When O<sub>N</sub> in Ge<sub>3</sub>N<sub>4</sub> (space group P31c) (crystallographic site 6c, frac. coords. [0.0, 0.68, 0.04]) is calculated with DD-RSH-CAM, the (+/-) defect level above the top of the valence band is 3.97 eV and the (+/-) defect level below the bottom of the conduction band is 0.55 eV.